Simulation summary

Calculations on the band of the Si-O stretch of O bonded to Hf and Si (mixed with the Si-O stretch of OH bonded to Si; motion of the slab's own bonds; one mode per cell) at the reacting site before the step O-H* + O-Hf(C5H5)(NMe2)2* → (O)2Hf(C5H5)(NMe2)* + HNMe2 (earlier: HfCp(NMe2)3 binds at O-H and loses NMe2 as HNMe2) on amorphous SiO2 with 4.1 OH per nm² (1.5 nm² cell) with rev-vdW-DF2 (remark: one small patch, and a learned potential made the glass) yield a mean bond distance of the stretching bonds of 1.627 Å.
Calculations on the band of the symmetric Ge-H stretch of GeH3 bonded to Si (one mode per cell) at the reacting site after the step GeH4(g) → GeH3* + H* (at two neighbouring top atoms (bare Si and bare Si)) on otherwise H-terminated Si(111) (simulation cell of 1.2 nm²) with r2SCAN+rVV10 (remark: the product may have lower forms) yield a mean bond distance of the stretching bonds of 1.530 Å and a Cartesian interatomic force constant along the bond of 15.6 eV/Å².